First-principles data

According to MACE-MPA-0 (machine-learned potential), TiNi₃Al₆ (space group Amm2, no. 38) (remark: doubtful: the cell and its end members may not have kept one structure) has an energy of mixing from Ti2Al3 and Ni2Al3 in the I4/mmm structure of 47.01 meV/atom.